Calculated properties

Compound, Symmetry, Case, Method, Remark, Result
PtPS, P213, "(001) surface, 8.7 Å film", TM, -, work function Φ 5.31 eV
FeCoNi₄S₈, "I-4m2, tetragonal", "neutral Co on the Ni site (CoNi), 28-atom cell", DFT-r2SCAN, -, average nearest-neighbor outward relaxation at the defect site -0.029 Å; max. displacement of host atoms 0.035 Å
Fe₂Pd₈Ag, "C2/m, monoclinic", "(100) slab, 6.6 Å film", PBEsol+SOC, -, surface energy γ 2.12 J m-2
Ti₅In₂Sb, "I4/mmm, tetragonal", "(100) slab, 8.3 Å film", DFT-HSE06, -, calculated E_gap 0.00 eV
Au₅Sn₄, "I4/m, tetragonal", "(001) slab, 8.1 Å film", DFT-HSE06, doubtful: it includes the strain energy of another functional's geometry, surface energy γ 0.50 J m-2
BaBiCuS₃, "Cmcm, orthorhombic", -, optPBE-vdW, -, volume per atom 24.6 Å³ per atom
ZrGe₂Si₃N₈, "Cc, monoclinic", "neutral Si on the Ge site (SiGe) (site 1 of 2), 28-atom cell, from the pure elements", DFT (LDA), doubtful: it includes the strain energy of another functional's geometry, ΔEf -2.32 eV
Ti2SnN, P63/mmc, -, PET-OMAD-S (machine-learned potential), -, Hill shear modulus 62.85 GPa; VRH-averaged elastic modulus E 164.0 GPa; elastic constant C11 212.9 GPa; elastic constant C12 86.90 GPa; elastic constant C13 114.9 GPa; elastic constant C33 202.8 GPa
CrRh₅, "P-62m, hexagonal", "(10-10) slab, 12.0 Å film", r²SCAN+rVV10, -, DOS near EF (about ±0.2 eV) 1.362 states/eV per atom
Rb₂LiCrBr₆, "P-3m1, trigonal", "(10-10) slab, 6.3 Å film", DFT-PBEsol, -, maximum local spin moment 2.860 μB
Cs₂Mo₃As₃, "P-6m2, hexagonal", "P incorporated on the As sublattice (PAs) (site 2 of 2), 1 in 12", BEEF-vdW, -, DOS near EF (about ±0.4 eV) 0.556 states/eV per atom
Ti₂Al₃, "I4/mmm, tetragonal", "(100) slab, 7.0 Å film", DFT-PBEsol, -, surface energy γ 1.68 J m-2
Ba₂SrIn₂As₂P₂, "Cm, monoclinic", -, MACE-MPA-0+D3(BJ) (machine-learned potential), -, formation energy from the elements -0.82 eV atom⁻¹
Sc₂Ag₃, "I4/mmm, tetragonal", "neutral N interstitial (Nᵢ), 25-atom cell", DFT-r2SCAN, -, max. displacement of host atoms 0.467 Å
Sr₆ZnIn, "C2/m, monoclinic", "neutral H interstitial (Hᵢ), 32-atom cell", DFT-r2SCAN, -, max. displacement of host atoms 0.193 Å
Ga₆P₃As₂Sb, "Pm, monoclinic", "neutral P-site vacancy (VP) (site 2 of 3), 24-atom cell, from the pure elements", DFT-PBEsol, -, ΔEf 2.78 eV